Task: estimate the r2SCAN+rVV10 result for amorphous aluminum silicon lithium oxide (Al0.59Si0.24Li0.17O1.45) (remark: a learned potential made the glass).
Answer: average Born effective charge of Al 2.70 e, average Born effective charge of Li 1.07 e, average Born effective charge of O -1.74 e and average Born effective charge of Si 3.12 e